First-principles data

According to r²SCAN, Cu2SiSe4 (space group I-42m, #121) has a cell length a of 5.434 angstrom, a length of lattice vector c of 10.46 angstrom, a volumetric mass density of 5.066 g/cm^3, a nearest-neighbor distance averaged over all atoms of 2.313 angstrom, a shortest center-to-vertex distance in the Si coordination polyhedron of 2.290 angstrom and a maximum first-shell bond length around silicon of 2.290 angstrom.
According to HSE06, Ca3V2O8 (space group C2/m, #12) has a cell length a of 9.976 angstrom, a lattice parameter b of 5.523 angstrom, a length of lattice vector c of 6.791 angstrom, a volumetric mass density of 3.402 g/cm^3, a nearest-neighbor distance averaged over all atoms of 1.834 angstrom and a cell angle beta (conventional cell) of 114.0 degrees. As measured, Ca3V2O8 (II, trigonal, R3c) has a density of 3.172 g/cm³.
According to r²SCAN, PtZn2Cu4 (space group R3m, #160) (with the lattice vectors of NiZn2Cu4) has a nearest-neighbor distance averaged over all atoms of 2.501 angstrom and a mean bond length between the Pt site and its 12 nearest neighbours of 2.617 angstrom.
According to GGA-PBEsol, CoCu2In3 (space group P-3m1, #164) has an enthalpy of formation of 0.10 eV/atom.
According to LDA, dhcp Pd (space group P63/mmc) has a mean density of states in a window of roughly ±0.2 eV centred on EF of 2.080 states/eV per atom and an avg. Fermi velocity vF of 2.480 10⁵ m/s.
According to HSE06, NbCoCu4 (space group F-43m) (on the lattice of NbIrCu4) (remark: doubtful) has a shear modulus (VRH average) of 79.35 GPa, an E_VRH of 205.5 GPa, a second-order elastic constant C11 of 259.9 GPa, a second-order elastic constant C12 of 120.4 GPa, a second-order elastic constant C44 of 86.51 GPa and a Poisson's ratio (Hill) of 0.295.
According to LDA, Sb6SeTe8 (space group P3m1, #156) (remark: doubtful: it includes the strain energy of another functional's geometry) has an enthalpy of formation of -0.12 eV/atom.
According to BEEF-vdW, NaAcPb2S4 (space group Cccm, #66) has a calculated band gap of 1.62 eV.